Crystal  Case  Functional  Remark  Result
missing O atom at the 180° domain boundary on (213̄0) in wurtzite-phase ZnO  an IDB* with a kink every 2½ cells, whose step moves those kinks, charge +2, one defect per 89 Å² of wall  PBEsol on r²SCAN+rVV10 geometries  not checked against measurements; uncorrected for its images' field, which can attract the wall  ΔE‡ of the domain-wall step through the defect, easier direction 0.165 eV; activation energy of the single wall step that crosses the defect, taken in the harder direction 0.168 eV; largest overall uphill energy for the domain wall to get past the defect, easier of the two directions 0.716 eV; overall barrier to wall passage through the defect, higher-barrier direction 0.782 eV
regular aluminum-oxygen bond near the interface of amorphous Al₂O₃ on amorphous SiO₂  0.6 Å into the amorphous Al2O3 from interface 1, total charge 0, reaction: Al-O + H2O → Al-OH + H-O  DFT-HSE06  one path at one site in one model; the bonds that change differ from those named; an end point may not be fully relaxed; more than one step, with one saddle converged; not checked against measurements  forward activation energy 1.19 eV
Ru (0001), bare  reaction HfCp(NMe2)3 → C11H22HfN3* + H* (by C-H scission; HfCp(NMe2)3 = (cyclopentadienyl)tris(dimethylamido)hafnium) at a full inhibitor layer of 1-hexyne (bound by BuCCH → C6H9* + ½ H2; 6.3 per nm²), 1.57 nm² cell, gas at 10 Pa  transition-state theory on optB88-vdW//r²SCAN+rVV10  not checked against measurements; from a constrained structure, not a true saddle; with estimated vibrations  Arrhenius activation energy at 250 °C, relative to the adsorbed state 8.50 eV; log10 of the first-order rate constant for reaction of the adsorbed species, in s⁻¹, at 250 °C -73.5; log10 of the reaction probability at 250 °C -85.9
Pca2₁ ZrO₂ with 6.25% Ti on the cation sites  (111) film at -2% biaxial strain, one quasi-random Zr30Ti2O64 cell  r²SCAN+rVV10  not checked against measurements  a-axis length 5.214 Å; lattice parameter b 5.003 Å; cell parameter c 5.031 Å